First-principles data

Crystal; System; Functional; Conduction band minimum below the vacuum level [eV]
cadmium fluoride (CdF2); two-dimensional structure; DFT-PBE; 4.98
Ti3SnS8; sheet; DFT-r2SCAN; 6.24